Simulation summary

transition-state theory on HSE06-D3(BJ)//r²SCAN+rVV10 run on non-crystalline SiO2 with 4.1 surface OH groups per square nanometer, reaction O-H* + MoO2Cl2 → O-MoO2Cl* + HCl at a full inhibitor layer of butyl(dimethylamino)dimethylsilane (bound by SiMe2(nBu)(NMe2) + H* → SiC6H15* + C2H7N; 2.1 per nm²), less one molecule per cell,, supercell area 1.45 nm², p_gas = 10 Pa (remark: not checked against measurements; one patch of a glass that a learned potential made; the slab has a lower form; with estimated vibrations) finished: Arrhenius activation energy at 400 °C, relative to the adsorbed state = 0.67 eV, log10 of the forward rate constant from the adsorbed state (s⁻¹) at 400 °C = 6.8, log k_b (base 10, backward reaction, s⁻¹) at 400 °C = 8.7, −k_B d ln k_des/d(1/T) of the gaseous product at 400 °C = 0.37 eV, log10 of the rate coefficient for desorption of the gaseous product in s⁻¹ at 400 °C = 12.9, decadic logarithm of the reaction probability per incident molecule at 400 °C = -4.8
transition-state theory on optB88-vdW//r²SCAN+rVV10 run on clean Mo(110), reaction Ru(EtCp)2 → C14H17Ru* + H* (by C-H scission; Ru(EtCp)2 = bis(ethylcyclopentadienyl)ruthenium) at a full inhibitor layer of 3-hexyne (bound by hexyne → C6H9* + ½ H2; 3.3 per nm²), supercell area 1.54 nm², p_gas = 10 Pa (remark: not checked against measurements; an unconfirmed saddle; the inhibitors move aside, over an unknown barrier; with estimated vibrations) finished: Arrhenius activation energy at 250 °C, relative to the adsorbed state = 1.88 eV, log10 of the forward rate constant from the adsorbed state (s⁻¹) at 250 °C = -5.1, log k_b (base 10, backward reaction, s⁻¹) at 250 °C = 3.3, decadic logarithm of the reaction probability per incident molecule at 250 °C = -15.0
transition-state theory on rev-vdW-DF2//r²SCAN+rVV10 run on clean Cu(111), reaction HfCp(NMe2)3 → C11H22HfN3* + H* (by C-H scission; HfCp(NMe2)3 = (cyclopentadienyl)tris(dimethylamido)hafnium) at a full inhibitor layer of ethanethiol (bound by EtSH → C2H5S* + ½ H2; 6.1 per nm²), less one molecule per cell,, supercell area 1.48 nm², p_gas = 10 Pa (remark: not checked against measurements; the inhibitors move aside, over an unknown barrier; with estimated vibrations) finished: Arrhenius activation energy at 250 °C, relative to the adsorbed state = 1.51 eV, log10 of the forward rate constant from the adsorbed state (s⁻¹) at 250 °C = -1.9, decadic logarithm of the reaction probability per incident molecule at 250 °C = -16.5
transition-state theory on rev-vdW-DF2//r²SCAN+rVV10 run on a-Si3N4 with 4.3 NH2/nm² and 4.3 NH/nm², reaction [C6H4N3]* + Mo(CO)6 → [C6H4N3]Mo(CO)5* + CO at a full inhibitor layer of benzotriazole (bound by benzotriazole + NH2* → C6H4N3* + NH3; 3.4 per nm²), less one molecule per cell,, supercell area 1.16 nm², p_gas = 10 Pa (remark: not checked against measurements; an unconfirmed saddle; its edge-sharing tetrahedra may be unusually reactive; one patch of a glass that a learned potential made; the slab has a lower form; with estimated vibrations) finished: Arrhenius activation energy at 250 °C, relative to the adsorbed state = 1.38 eV, log10 of the forward rate constant from the adsorbed state (s⁻¹) at 250 °C = -0.6, log k_b (base 10, backward reaction, s⁻¹) at 250 °C = 9.5, decadic logarithm of the reaction probability per incident molecule at 250 °C = -12.9